First-principles data

NaGdPo2 (R-3m) by r²SCAN with spin–orbit coupling => orbital moment μL of Gd for spins parallel to [0.50 1 0.60] 0.036 μB, orbital moment μL of Po for spins parallel to [0.50 1 0.60] 0.003 μB, Gd orbital moment for magnetization along the a axis 0.031 μB, Po orbital moment for magnetization along the a axis 0.002 μB